- the reaction CH3CH2CHC* → CH3CHCHC* + H* on Si-terminated NbSi2(10-12): optB88-vdW//rev-vdW-DF2 (remark: not checked against measurements) reaction energy at infinite separation of the adsorbed species -0.19 eV